Computed values

PBEsol predicts that a Bi_Ti center in Ti2GeN (P6_3/mmc, No. 194) (6.25% Bi substitution) has a density of states within about 0.4 eV of the Fermi level of 0.576 states/eV per atom.
PBEsol+SOC predicts that a Zr_U center in UFeSi (Pnma, No. 62) (25% Zr substitution) (remark: doubtful) has a density of states within about 0.4 eV of the Fermi level of 1.424 states/eV per atom, a net spin moment of the cell of 0.265 μB, a largest spin moment on one atom of 0.156 μB and a largest orbital moment on one atom, in size of 0.124 μB.
r2SCAN+SOC predicts that TaNb2Ge6 (C222, No. 21) has a formation energy of -0.29 eV/atom.
r²SCAN gives a neutral In interstitial in La6In2C (Fm-3m) (36-atom cell) a density of states within about 0.4 eV of the Fermi level of 0.895 states/eV per atom.
r2SCAN+rVV10 gives a sheet of Bi2SSe2 (R3m, No. 160) (3 monolayers) a mean electron effective mass of 0.14 m_e.
HSE06 predicts that the (100) tetragonal double perovskite barium holmium tantalate surface (t_film = 5.9 Å) has an electron affinity of 1.13 eV.
PBE0 predicts that Rb2Li2SiO4 (P-1, No. 2) has a calculated band gap of 6.50 eV.
r²SCAN predicts that a Zn_Al center in Pt2Al (Pnma, No. 62) (1/8 substitution) has a lattice constant a of 5.417 Å, a lattice constant b of 4.079 Å, a lattice constant c of 7.922 Å, a mean distance from the doped site to its 10 nearest neighbours of 2.690 Å and a change in volume per atom of -0.040 %.
HSE06 predicts that a (11-20) film of Ta4SnC2P (about 8 Å thick, orientation given in the ordered crystal's axes, with germanium in place of the outermost tin) has a density of states within about 0.2 eV of the Fermi level of 0.381 states/eV per atom.
HISS gives BaIrNiSi2 (I-4m2, No. 119) a density of states within about 0.4 eV of the Fermi level of 0.395 states/eV per atom.
optB88-vdW gives a neutral V_Zn center (site 1 of 2) in Zr4Zn3Al (P4/mmm, No. 123) (32 atoms per supercell, pure elements as reference) (remark: doubtful: it includes the strain energy of another functional's geometry) a formation energy of 1.77 eV.
r²SCAN gives the (111) Cs2PoI6 surface (Fm-3m, No. 225) (t_film = 20.3 Å) an electron affinity of 4.13 eV.
r²SCAN predicts that the (100) LaCu2GaGe surface (P4/nmm, No. 129) (t_film = 8.4 Å) has a surface energy of 1.38 J/m2.
PBEsol predicts that a neutral F_i center in YScO3 (yttrium orthoscandate) (R-3, No. 148) (40 atoms per supercell, pure elements as reference) has a formation energy of -0.66 eV.
r²SCAN gives a Pb_Al center in ZnInAlTe4 (I-4, No. 82) (1/5 substitution) a net spin moment of the cell of 1 μB and a largest spin moment on one atom of 0.125 μB.
HSE06 gives the (010) surface plane of GaTaO4 (gallium orthotantalate) (Pna2_1, No. 33) (t_film = 13.9 Å) an ionization energy of 9.10 eV.
vdW-DF gives the (110) HgTl surface (Pm-3m, No. 221) (t_film = 13.3 Å) (remark: doubtful) a work function of 3.07 eV.
AM05 predicts that C substituting for P (site 1 of 2) in In2Al2NP3 (Pmm2) (1 in 12) (remark: doubtful) has a net spin moment of the cell of 0.008 μB and a largest spin moment on one atom of 0.001 μB.
r²SCAN predicts that the (100) Y2Pd2Au surface (P4/mbm, No. 127) (t_film = 7.4 Å) has a mean distance to the nearest neighbour of 2.797 Å, a distance between the film's outermost nuclei of 6.195 Å and a shortest distance between two atoms of 2.739 Å.
r²SCAN predicts that the (010) surface plane of VMoO5 (vanadyl molybdate) (Cm, No. 8) (t_film = 7.4 Å) has a surface energy of 0.77 J/m2.
WC predicts that Rb8Pt2AsP3 (Cm) (remark: doubtful: it includes the strain energy of another functional's geometry) has a formation energy of -0.37 eV/atom.
SOGGA gives the (001) surface of ScPdGa (Pnma) (15.0 Å film) a calculated band gap of 0.00 eV.
HSE06 gives TiNiSb (F-43m, No. 216) a calculated band gap of 0.00 eV.
PET-MAD-S 1.6 (machine-learned potential) gives a neutral F_i center in Sc4C2F (R-3m, No. 166) (28 atoms per supercell, pure elements as reference) (remark: doubtful: the cells may differ in a second way, such as a distortion that only some of them made, so their differences needn't come from the stated change) a formation energy of -5.91 eV.
LDA gives a Cr_Mo center in cubic perovskite BaMoO3 (1/8 substitution) a density of states within about 0.4 eV of the Fermi level of 0.389 states/eV per atom, a spin polarisation near the Fermi level of 6.43 % and a largest spin moment on one atom of 2.426 μB.
HSE12s predicts that the (10-10) Ti6ZnAs2 surface (P-62m, No. 189) (t_film = 17.8 Å) has a calculated band gap of 0.00 eV.
PBEsol+SOC gives the (001) Sc2TiMnSi2 surface (P-4m2, No. 115) (t_film = 7.0 Å) a density of states within about 0.2 eV of the Fermi level of 0.822 states/eV per atom, a largest spin moment on one atom of 1.615 μB and a largest orbital moment on one atom, in size of 0.021 μB.
PET-OMAD-S (machine-learned potential) predicts that TaW4Mo (P-3m1, No. 164) has a bulk modulus of 270 GPa.
HSE06 gives the (100) TaRuRhGe surface (I-4m2, No. 119) (t_film = 8.0 Å) a calculated band gap of 0.00 eV.
vdW-DF2 gives a neutral Se_i center in Sr2Cu2ZrSe5 (C2/m, No. 12) (30 atoms per supercell, pure elements as reference) (remark: doubtful: it includes the strain energy of another functional's geometry) a formation energy of 2.69 eV.
HSE06 gives Pb2TiSnO6 (P4/mmm, No. 123) a bulk modulus of 184 GPa.
PBEsol predicts that CeCoSb2 (P4/nmm) has a lattice constant a of 4.314 Å, a lattice constant c of 9.376 Å, a density of 8.422 g/cm³, a mean distance to the nearest neighbour of 2.803 Å and a shortest distance between two atoms of 2.547 Å.